Crystal & Space group & Case & Theory & Logarithmic moment ω_log of the Eliashberg spectral function at the r2SCAN level, after any spin-orbit correction [meV] & Product λ⟨ω²⟩ of EPC constant and mean square phonon frequency in r2SCAN, with any SOC correction [meV²] \\
\hline
Sr4GaSi3 & Amm2 & spin-orbit: if heavy & r2SCAN meta-GGA & 17.9 & 79 \\